monoclinic HfO2 (P21/c), Ti on Hf's site next to Zr on Hf's site, charge +1, spin 1/2, about C1 symmetry, nucleus: O with 1 Zr at 2.03 Å and 2 Hf at 2.07 to 2.15 Å, 2.75 Å from the atom with the most spin
functional: HSE06 hybrid DFT
isotropic ¹⁷O hyperfine coupling a: -6.08 MHz
axial ¹⁷O hyperfine coupling b (A∥ = a + 2b): -6.35 MHz
quadrupole coupling eQVzz/h of ¹⁷O: 0.86 MHz
field-gradient asymmetry η: 0.48
net spin on the atom (in its Voronoi cell): 0.035 electrons
net s spin on the atom (in its PAW sphere): 0.001 electrons